Simulation summary

m-ZrO₂, Cr on the Zr site, charge 0, spin 1, about C1 symmetry, nucleus: Zr with 7 O at 2.06 to 2.28 Å, 3.27 Å from the atom with the most spin | HSE06 hybrid DFT (remark: hardly checked against measurements for such a metal; the isotropic part is numerically unsure by about 3 MHz; the isotropic part lacks core polarization) | smallest-magnitude principal value of the ⁹¹Zr hyperfine tensor -4.37 MHz | A(⁹¹Zr) principal value (middle in magnitude) -4.96 MHz | ⁹¹Zr hyperfine interaction tensor eigenvalue of greatest magnitude -6.31 MHz